With optB88-vdW//r2SCAN+rVV10, we obtain for (cyclopentadienyl)tris(dimethylamido)hafnium adsorbed on a full inhibitor layer of trimethoxy(propyl)silane (bound by Si(nPr)(OMe)3 → SiC5H13O2* + CH2O* + ½ H2; 2.0 per nm²) on clean (110) surface of tungsten (lateral cell area: 1.48 nm²) (remark: not checked against measurements) an adsorption energy of the intact molecule, negative when bound of -1.16 eV.
With r2SCAN+rVV10, we obtain for (1-ethyl-1,4-cyclohexadiene)(ethylbenzene)ruthenium adsorbed on a full inhibitor layer of acetylacetone (enol) (bound by Hacac + NH2* → C5H7O2* + NH3; 3.4 per nm²) on NH2/NH-terminated amorphous Si3N4 (4.3 NH2/nm², 4.3 NH/nm²) (lateral cell area: 1.16 nm²) (remark: not checked against measurements; crowded by its periodic images; one patch of a glass that a learned potential made; the slab has a lower form) an adsorption energy of the intact molecule, negative when bound of -0.89 eV.
With HSE06-D3(BJ)//r2SCAN+rVV10, we obtain for bis(cyclopentadienyl)ruthenium adsorbed on a full inhibitor layer of bis(dimethylamino)dimethylsilane (bound by SiMe2(NMe2)2 + H* → SiC4H12N* + C2H7N; 2.1 per nm²), less one molecule per cell, on a-SiO2 with an OH site density of 4.1 sites/nm² (lateral cell area: 1.45 nm²) (remark: not checked against measurements; one patch of a glass that a learned potential made; the reference layer relaxed to a lower form; the slab has a lower form) an adsorption energy of the intact molecule, negative when bound of -0.80 eV.
Calculations on isopropoxodimethylaluminium adsorbed on a full inhibitor layer of aniline (bound by aniline → C6H6N* + ½ H2; 1.9 per nm²), less one molecule per cell, on bare Ru(0001) (1.57 nm² cell) with optB88-vdW//r2SCAN+rVV10 (remark: not checked against measurements) yield an adsorption energy of the intact molecule, negative when bound of -2.08 eV.